Computed values

Within DFT-r2SCAN, AgCuHgSiSe4 in I-4, no. 82 is found to have a BTE-calculated LTC along the a axis at 300 K using r2SCAN of 0.69 W m⁻¹ K⁻¹, a r2SCAN lattice thermal conductivity κ_L in the b direction at 300 K from the phonon Boltzmann equation of 0.69 W m⁻¹ K⁻¹, a κ_L along c at 300 K (r2SCAN-BTE) of 0.58 W m⁻¹ K⁻¹, a MFP below which phonons contribute 50% of κ_lat at 300 K (r²SCAN, BTE) of 20.8 nm, a lattice contribution to the thermal conductivity at 300 K (directional average, single isotope per element, r2SCAN + BTE) of 0.66 W m⁻¹ K⁻¹ and a four-phonon scattering rate of heat-carrying phonons normalized to their total rate at 300 K (Boltzmann equation, r2SCAN functional) of 30.9 %.

the strontium iron tantalum oxide Sr2FeTaO6 in P21/c, no. 14 (gap: G0W0, wavelength: 248, period: 100, width: 30, height: 150) was studied in Meep, on r2SCAN with the gap of VASP's G0W0 from r2SCAN, where its extinction ratio of the wire-grid polariser at a wavelength of 248 nm equals 27.9 dB and its transmission of the wire grid at 248 nm equals 47 %.

Within DFT-r2SCAN, a (211) slab of radium germanide Ra2Ge in Fm-3m, no. 225 is found to have a surface energy per unit area of 0.46 J/m2.

the zirconium carbide Zr32C31 in Pm-3m, no. 221 was studied in r2SCAN, from the optical spectrum, where its conduction-electron plasma energy equals 2.23 eV.

YZnPO in R-3m was studied in DFT-HSE06, where its 300 K lattice thermal conductivity (LTC) along a from the Peierls–Boltzmann equation using HSE06 equals 8.72 W m⁻¹ K⁻¹, its lattice thermal conductivity along the b axis at 300 K from the Boltzmann transport equation with HSE06 equals 8.72 W m⁻¹ K⁻¹, its HSE06 κ_ph(300 K) along the crystallographic c axis from the Peierls–Boltzmann equation equals 6.07 W m⁻¹ K⁻¹, its phonon mean free path at which the normalized cumulative κ_L reaches 0.5 (BTE with HSE06, T = 300 K) equals 58.9 nm, its average isotopically pure lattice thermal conductivity at 300 K (BTE, HSE06) equals 7.97 W m⁻¹ K⁻¹ and its relative contribution of four-phonon processes to the scattering of heat-carrying modes at 300 K, from the Boltzmann transport equation with HSE06 equals 6.1 %.

SrNi4O8 in R-3m was studied in r2SCAN+U, where its net magnetic moment μ equals 0.00 μB/atom.

ilmenite-type CaSnO3 was studied in DFT-HSE06, where its largest eigenvalue of the κ_l tensor at 300 K (HSE06 + BTE) equals 13.35 W m⁻¹ K⁻¹.

Within r2SCAN+rVV10, kesterite-type Ag2ZnGeS4 is found to have a BTE-calculated LTC along the a axis at 300 K using r2SCAN of 0.72 W m⁻¹ K⁻¹, a r2SCAN lattice thermal conductivity κ_L in the b direction at 300 K from the phonon Boltzmann equation of 0.72 W m⁻¹ K⁻¹, a κ_L along c at 300 K (r2SCAN-BTE) of 0.57 W m⁻¹ K⁻¹, a MFP below which phonons contribute 50% of κ_lat at 300 K (r²SCAN, BTE) of 3.9 nm, a lattice contribution to the thermal conductivity at 300 K (directional average, single isotope per element, r2SCAN + BTE) of 0.67 W m⁻¹ K⁻¹ and a four-phonon scattering rate of heat-carrying phonons normalized to their total rate at 300 K (Boltzmann equation, r2SCAN functional) of 36.2 %.